| Crystal | Case | Theory | Remark | Result |
|---|---|---|---|---|
| amorphous InGaZnO4 of low density (5.53 g/cm³) | O atom (neighbours Ga at 1.83 Å (which has 4 O), Ga at 1.89 Å (4 O), In at 2.20 Å (6 O)), defect-free, quenched sample 5, 1 eV broadening, energy scale calibrated to ZnO's measured peak | r²SCAN with a full core hole | such values missed their lab check; a learned potential made the glass | O K-edge absorption onset at a cross section of 0.25 Mb 532.49 eV; centroid energy of the O K-edge absorption spectrum between 528 and 548 eV 538.42 eV; O K-edge NEXAFS peak position (1st of 2) 534.4 eV; O K-edge photoabsorption peak location (no. 2 of 2) 536.6 eV |
| a-In–Ga–Zn–O with cation ratio In:Ga:Zn = 2:3:1 | O atom (neighbours Ga at 1.84 Å (which has 4 O), Ga at 1.84 Å (5 O), In at 2.21 Å (6 O)), quenched sample no. 2, free of defects, convolved with a 1 eV broadening function, energies calibrated on the observed peak of ZnO | r²SCAN with a full core hole | such values missed their lab check; a learned potential made the glass | O K-edge absorption onset at a cross section of 0.25 Mb 532.11 eV; centroid energy of the O K-edge absorption spectrum between 528 and 548 eV 538.74 eV; O K-edge NEXAFS peak position (1st of 3) 533.8 eV; O K-edge photoabsorption peak location (no. 2 of 3) 538.2 eV; O K-edge photoabsorption peak location (no. 3 of 3) 541.0 eV |